formula & space group & system & theory & remark & result \\
\hline
CdP4 & P21/c & +2.25% uniaxial strain along [001] & SevenNet-0 (machine-learned potential) & - & strain energy per atom 1.042 meV per atom; axial stress under uniaxial loading (tensile positive) 0.731 GPa \\
scheelite lanthanum orthoniobate & - & under biaxial strain of +1% in the (001) plane & PET-MAD-S 1.6+D3(BJ) (machine-learned potential) & - & strain energy per atom 2.006 meV per atom; average in-plane stress (σ$_{xx}$ + σ$_{yy}$)/2 (tensile > 0) 2.297 GPa \\
CrFeNi$_{2}$P$_{2}$ & P$\bar{6}$2m & under biaxial strain of -1.5% in the (0001) plane & PET-OMat-S (machine-learned potential) & - & strain energy per atom 2.773 meV per atom; average in-plane stress (σ$_{xx}$ + σ$_{yy}$)/2 (tensile > 0) -3.400 GPa \\
GeSiTi$_{2}$ & Pmmm & under biaxial strain of -1.5% in the (001) plane & PET-OMAD-S (machine-learned potential) & - & strain energy per atom 5.075 meV per atom; average in-plane stress (σ$_{xx}$ + σ$_{yy}$)/2 (tensile > 0) -3.486 GPa \\
Ag$_{7}$In$_{5}$ & Imm2 & uniaxial strain ε = +2.4% along [100] & PET-OMat-S (machine-learned potential) & - & strain energy per atom 1.094 meV per atom; axial stress under uniaxial loading (tensile positive) 0.617 GPa \\
niobium monoarsenide (NbAs) & I4$_{1}$md & uniaxial strain ε = +1.2% along [001] & SevenNet-l3i5 (machine-learned potential) & - & strain energy per atom 0.907 meV per atom; axial stress under uniaxial loading (tensile positive) 1.351 GPa \\
C$_{2}$Ge$_{5}$Si$_{3}$ & R3m & +3% biaxial (0001) strain at constant perpendicular cell length & PBEsol & doubtful & strain energy per atom 17.58 meV per atom \\
BaPbSn2O6 & P4/mmm & -1.6% uniaxial strain along [110] & r2SCAN & - & strain energy per atom 2.953 meV per atom; axial stress under uniaxial loading (tensile positive) -4.025 GPa \\
Li$_{2}$O$_{2}$Pd & Immm & uniaxial strain ε = -2.25% along [010] & MACE-MPA-0 (machine-learned potential) & - & strain energy per atom 2.027 meV per atom; axial stress under uniaxial loading (tensile positive) -2.683 GPa \\
MgSn2O3 & P21/m & +2.4% uniaxial strain along [010] & PET-OMat-S+D3(BJ) (machine-learned potential) & - & strain energy per atom 1.990 meV per atom; axial stress under uniaxial loading (tensile positive) 1.479 GPa \\
cadmium selenate (CdSeO$_{4}$) & Cmcm & uniaxial strain ε = +0.75% along [100] & SevenNet-l3i5 (machine-learned potential) & - & strain energy per atom 0.219 meV per atom; axial stress under uniaxial loading (tensile positive) 0.610 GPa \\
tungsten(IV) telluride (WTe$_{2}$) & - & two-dimensional crystal, +1% in-plane biaxial strain & PET-OMAD-S (machine-learned potential) & - & strain energy per atom 2.111 meV per atom; mean normal membrane stress (tension positive) 0.918 N/m \\